First-principles data

At the r²SCAN+rVV10 level, InIBr2 (C2/m) shows a calculated minimum vertical band gap in the presence of SOC of 2.43 eV.
At the DFT-r2SCAN level, Pr5Sn3 (P63/mcm) shows a net spin magnetisation M_spin of the non-4f electrons with SOC of 0.78 μB per formula unit.
At the DFT-r2SCAN level, BaCu2As2 (P4/mmm) shows a Ba 5d PDOS at EF (states/eV/Ba atom) of 0.42, a Cu 3d PDOS at EF (states/eV/Cu atom) of 0.14, an As 4s PDOS at EF (states/eV/As atom) of 0.033 and an As 4p PDOS at EF (states/eV/As atom) of 0.45.
According to DFT-r2SCAN, Ir4PdIn5 (P4/mmm, no. 123) has an average partial charge on iridium by Bader partitioning of -0.92 e, an average partial charge on palladium by Bader partitioning of -0.56 e and an average partial charge on indium by Bader partitioning of 0.85 e.
According to DFT-r2SCAN, BaB4O6F2 (P2_1/c, no. 14) has a shear modulus of elasticity of 31.3 GPa, an elastic modulus (E) of 77.5 GPa, a ν of 0.24, a calculated density of 3.58 g/cm3, a bulk modulus (K) of 38.4 GPa and a universal elastic anisotropy index of 6.5.
At the DFT-r2SCAN level, Ba2Ir2Si2B (C2/m, no. 12) shows a bare intraband plasma frequency ħω_p of 3.19 eV, a lowest unscreened intraband plasma energy over electric-field directions of 1.90 eV, an energy of the lowest plasmon mode of 12.28 eV, an opaque-surface solar absorptance α_sol of 58 %, a T_lum (film thickness 10 nm) of 40 % and a width of the energy range where the principal components of Re ε differ in sign of 0.15 eV.
According to DFT-r2SCAN, Pd3ZnSb (P2_1/m, no. 11) has a spectral reflectance R(λ) at 450 nm of 47 %, a spectral reflectance R(λ) at 550 nm of 51 %, a spectral reflectance R(λ) at 633 nm of 56 % and a spectral reflectance R(λ) at 650 nm of 57 %.
At the DFT-r2SCAN level, La2PtAu3Ge4 (P-4m2, no. 115) shows a number of electrons in occupied 5d states per La atom of 2.1, a DOS-weighted average of E − EF over occupied La 5d states of -2.70 eV, a number of electrons in occupied 4f states per La atom of 0.2, a DOS-weighted average of E − EF over occupied La 4f states of -1.99 eV, a number of electrons in occupied 5d states per Pt atom of 9.0 and a DOS-weighted average of E − EF over occupied Pt 5d states of -3.34 eV.
At the DFT-r2SCAN level, CuAuIn (Imma, no. 74) shows a spectral reflectance R(λ) at 450 nm of 64 %, a spectral reflectance R(λ) at 550 nm of 66 %, a spectral reflectance R(λ) at 633 nm of 69 % and a spectral reflectance R(λ) at 650 nm of 69 %.
At the DFT-r2SCAN level, K3PdIn3O8 (R-3m, no. 166) shows a volume per atom of 15 Å³/atom.
At the r²SCAN+rVV10 level, FrK2TaTe4 (I-42m) shows an electron effective mass in the ab plane of 1.0 m0 and an electron effective mass along [001] of 0.64 m0.
At the r²SCAN shifted to the HSE06 gap level, La2MoSiO8 (P2_1/c, no. 14) shows a n (E ∥ b, λ = 589 nm) of 2.03, an index of refraction for a-polarized light (589 nm) of 2.06 and a real part of the refractive index for E ∥ c at 589 nm of 2.07.